Computed values

We ran r²SCAN on ordered Mg0.5Hg0.5Se0.5S0.5 (R3m, no. 160) and found that its hole Fröhlich mass is 0.67 mₑ and its Fröhlich-model mass m* of conduction electrons is 0.11 mₑ.
We ran r²SCAN on CuBe2GaSe4 (I-42m, no. 121) and found that its hole Fröhlich mass is 0.69 mₑ and its Fröhlich-model mass m* of conduction electrons is 0.46 mₑ.
We ran r²SCAN on chalcopyrite CuBS2 and found that its hole Fröhlich mass is 0.90 mₑ and its Fröhlich-model mass m* of conduction electrons is 0.46 mₑ.
We ran r²SCAN on ordered CuGaTe1.5Se0.5 (C2, no. 5) and found that its hole Fröhlich mass is 0.35 mₑ and its Fröhlich-model mass m* of conduction electrons is 0.081 mₑ.
We ran r²SCAN on SrTaSbO6 (P-31c, no. 163) and found that its hole Fröhlich mass is 5.7 mₑ and its Fröhlich-model mass m* of conduction electrons is 1.1 mₑ.
When Y6MoO12 (R-3) is calculated with r²SCAN, the hole Fröhlich mass is 3.5 mₑ and the Fröhlich-model mass m* of conduction electrons is 9.6 mₑ.
We ran r²SCAN on MnP4 (Cc) and found that its hole Fröhlich mass is 1.5 mₑ and its Fröhlich-model mass m* of conduction electrons is 2.5 mₑ.
We ran r²SCAN on Tl2SiSe3 (P-1, no. 2) and found that its hole Fröhlich mass is 0.81 mₑ and its Fröhlich-model mass m* of conduction electrons is 0.48 mₑ.
When Ga4GeSb2Se (I-42m) is calculated with r²SCAN, the hole Fröhlich mass is 0.31 mₑ and the Fröhlich-model mass m* of conduction electrons is 0.033 mₑ.
We ran r²SCAN on 2H-moly disulfide and found that its hole Fröhlich mass is 0.77 mₑ and its Fröhlich-model mass m* of conduction electrons is 1.0 mₑ.
We ran r²SCAN on ZnSiAsP (I212121, no. 24) and found that its hole Fröhlich mass is 0.39 mₑ and its Fröhlich-model mass m* of conduction electrons is 0.38 mₑ.
We ran r²SCAN on ordered Mg0.25Cd0.75Te (P-43m, no. 215) and found that its hole Fröhlich mass is 0.66 mₑ and its Fröhlich-model mass m* of conduction electrons is 0.13 mₑ.